PBEsol predicts that zinc-blende boron nitride (+0.8% biaxial strain in the (110) plane) has an energy relative to the unstrained structure of 2.295 meV/atom and an average in-plane stress (tensile positive) of 7.953 GPa. r2SCAN+D3(BJ) predicts that yttrium monoaluminate perovskite (+2.4% uniaxial strain along [100]) has an energy relative to the unstrained structure of 4.378 meV/atom and a stress along the uniaxial loading direction (positive for tension) of 5.760 GPa. MACE-MPA-0 (machine-learned potential) predicts that sodium cadmium orthophosphate (I-4, #82) (+3% biaxial strain in the (100) plane) has an energy relative to the unstrained structure of 6.155 meV/atom and an average in-plane stress (tensile positive) of 2.028 GPa. Hartree-Fock predicts that LiScNiSi (F-43m) (+1.2% biaxial strain in the (001) plane) has an energy relative to the unstrained structure of 1.890 meV/atom and an average in-plane stress (tensile positive) of 1.749 GPa. r2SCAN predicts that Ga2Al5P4Sb3 (R3m, #160) (+1.5% biaxial strain in the (11-20) plane) has an energy relative to the unstrained structure of 5.119 meV/atom and an average in-plane stress (tensile positive) of 2.216 GPa. vdW-DF-cx predicts that CaMg3Se4 (Cm, #8) (-1.2% uniaxial strain along [010]) has an energy relative to the unstrained structure of 0.443 meV/atom and a stress along the uniaxial loading direction (positive for tension) of -0.408 GPa. r2SCAN gives tetragonal barium dioxide (I4/mmm, #139) (-1.5% biaxial strain in the (110) plane) an energy relative to the unstrained structure of 4.615 meV/atom and an average in-plane stress (tensile positive) of -2.710 GPa. PET-OMat-S (machine-learned potential) predicts that NbAu4 (I4/m, #87) (-2.4% uniaxial strain along [001]) has an energy relative to the unstrained structure of 1.383 meV/atom and a stress along the uniaxial loading direction (positive for tension) of -0.840 GPa.